Computed values

formula  symmetry  theory  result
ZnGeAsP  #24  r2SCAN+rVV10  electron density-of-states effective mass 0.52 m0; hole DOS mass 0.63 m0; minimum energy separation to the next conduction band for states near the CBM 0.06 eV; smallest principal value of the conduction-band effective mass tensor 0.27 m0; effective electron mass mn* in the direction of largest mass 0.28 m0; absolute CBM offset between spin channels 0.00 eV
Hg3BeSe4  I-42m  r2SCAN+rVV10, without spin-orbit coupling, at 300 K  electron density-of-states effective mass 0.04 m0; hole DOS mass 1.06 m0